formula; case; method; result
aqueous [Co(C5H10NO2S)(H2O)3]⁺; "octahedral, quartet, ligand bound by 1 amine N, 1 carboxyl O and 1 thioether S; ligand, in any protonation state: L-methioninate"; ωB97M-V/SMD//B3LYP-D4 with no outer waters; "ligand carboxyl O–Co Wiberg bond order 0.19; Co–N(amine) Wiberg bond index 0.22; Wiberg bond order from Co to the ligand's thioether S 0.22; lowest Co–O(H2O) WBI 0.13; max. WBI(Co–OH2) 0.15"
aqueous [Co(C2H3O3)(H2O)4]⁺; "octahedral, quartet, ligand bound by 1 alcohol OH and 1 carboxyl O, protonated at coordinated alcohol O; ligand, in any protonation state: glycolate"; ωB97M-V/SMD//B3LYP-D4 with no outer waters; "ligand carboxyl O–Co Wiberg bond order 0.21; Wiberg bond order from Co to the ligand's alcohol OH 0.14; lowest Co–O(H2O) WBI 0.15; max. WBI(Co–OH2) 0.16"
Co(C₆H₄NO₂)(H₂O)₄⁺ (aq); "octahedral, quartet, ligand bound by 1 carboxyl O and 1 ring N; ligand, in any protonation state: picolinate"; ωB97M-V/SMD//B3LYP-D4 with no outer waters; "ligand carboxyl O–Co Wiberg bond order 0.19; Wiberg bond order of the Co–N(ring) bond 0.21; Co–O(H2O) WBI 0.15"